{"formula": "HfTi2N3", "sg": "I4/mmm", "xc": "vdW-DF-cx", "density of states within about 0.2 eV of the Fermi level [states/eV per atom]": 0.373}
{"formula": "Ni2Ge", "sg": "Pnma", "case": "(001) surface, 14.5 Å film", "xc": "GGA-PBE", "density of states within about 0.2 eV of the Fermi level [states/eV per atom]": 0.552}
{"formula": "TaNbCTe", "sg": "Imm2", "case": "(1 0 0) facet, film thickness 8.0 Å", "xc": "GGA-PBE", "density of states within about 0.2 eV of the Fermi level [states/eV per atom]": 0.527}
{"formula": "HfVSe4", "sg": "C2/m", "case": "freestanding sheet, N = 2 layers", "xc": "rev-vdW-DF2", "density of states within about 0.2 eV of the Fermi level [states/eV per atom]": 0.469, "spin polarisation near the Fermi level [%]": 77.09, "largest spin moment on one atom [μB]": 1.187}
{"formula": "InAu2BiSb2", "sg": "R3m", "xc": "GGA-PBE", "density of states within about 0.2 eV of the Fermi level [states/eV per atom]": 0.433}
{"formula": "CrO2", "case": "(001)-oriented film, ~7 Å thick, outermost O replaced by Se", "xc": "r²SCAN", "density of states within about 0.2 eV of the Fermi level [states/eV per atom]": 0.411, "spin polarisation near the Fermi level [%]": 68.56, "largest spin moment on one atom [μB]": 2.788}
{"formula": "Ta2WMoN4", "sg": "Cm", "case": "(010) surface, 7.6 Å film", "xc": "BLYP", "density of states within about 0.2 eV of the Fermi level [states/eV per atom]": 0.443}
{"formula": "Pt5NiGe3Si", "sg": "Amm2", "xc": "r²SCAN", "density of states within about 0.2 eV of the Fermi level [states/eV per atom]": 0.392}
{"formula": "CaSi2", "case": "(11-20)-oriented film, ~12 Å thick, outermost Ca replaced by Sr", "xc": "PBEsol+D3(BJ)", "density of states within about 0.2 eV of the Fermi level [states/eV per atom]": 0.220}
{"formula": "ZrTa2C3", "sg": "P21/m", "case": "(100) surface, 16.6 Å film", "xc": "r²SCAN+D3(BJ)-ATM", "density of states within about 0.2 eV of the Fermi level [states/eV per atom]": 0.285}
{"formula": "FeB-type TiSi", "case": "(0 0 1) facet, film thickness 12.3 Å", "xc": "GGA-PBE", "density of states within about 0.2 eV of the Fermi level [states/eV per atom]": 0.757}
{"formula": "VS2", "sg": "P-3m1", "case": "freestanding sheet, N = 3 layers", "xc": "r²SCAN", "density of states within about 0.2 eV of the Fermi level [states/eV per atom]": 0.673}
{"formula": "B2 AuMg", "case": "(1 1 0) facet, film thickness 9.2 Å", "xc": "PBE+D3(BJ)", "density of states within about 0.2 eV of the Fermi level [states/eV per atom]": 0.342}
{"formula": "TiPtSe2Te2", "sg": "Pm", "case": "freestanding sheet, thickness 1 layer", "xc": "r²SCAN+D3(BJ)", "density of states within about 0.2 eV of the Fermi level [states/eV per atom]": 0.258}
{"formula": "AlAs", "case": "(11-20) film, about 9 Å thick, with N for the outermost As", "xc": "GGA-PBEsol", "density of states within about 0.2 eV of the Fermi level [states/eV per atom]": 0.506}
{"formula": "Ga2NAs", "sg": "R3m", "xc": "DFT-LDA", "density of states within about 0.2 eV of the Fermi level [states/eV per atom]": 0.133}
{"formula": "Sr", "sg": "Im-3m", "case": "(1 1 0) facet, film thickness 16.5 Å", "xc": "GGA-PBEsol", "remark": "doubtful", "density of states within about 0.2 eV of the Fermi level [states/eV per atom]": 1.133}
{"formula": "InAl2BSb4", "sg": "R3m", "case": "(11-20) facet, film thickness 6.3 Å", "xc": "GGA-PBE", "remark": "doubtful", "density of states within about 0.2 eV of the Fermi level [states/eV per atom]": 0.168}
{"formula": "MgPd", "case": "(110)-oriented film, ~9 Å thick, outermost Mg replaced by Ca", "xc": "GGA-PBE", "remark": "doubtful", "density of states within about 0.2 eV of the Fermi level [states/eV per atom]": 0.402}
{"formula": "Pt3Hg", "sg": "Pm-3m", "case": "(1 1 1) facet, film thickness 4.6 Å", "xc": "r²SCAN", "density of states within about 0.2 eV of the Fermi level [states/eV per atom]": 1.243}
{"formula": "MnNiP", "sg": "Pnma", "case": "(010) surface, 5.2 Å film", "xc": "DFT-LDA", "density of states within about 0.2 eV of the Fermi level [states/eV per atom]": 0.637, "spin polarisation near the Fermi level [%]": -10.22, "largest spin moment on one atom [μB]": 3.696}
{"formula": "NiAl3", "sg": "R-3m", "xc": "vdW-DF-cx", "density of states within about 0.2 eV of the Fermi level [states/eV per atom]": 0.313}
{"formula": "MoGeSi", "sg": "I4mm", "case": "(110) surface, 9.3 Å film", "xc": "PBEsol+SOC", "density of states within about 0.2 eV of the Fermi level [states/eV per atom]": 0.554}
{"formula": "NbTiN2", "sg": "P3m1", "case": "(11-20) facet, film thickness 6.4 Å", "xc": "r²SCAN", "density of states within about 0.2 eV of the Fermi level [states/eV per atom]": 0.533}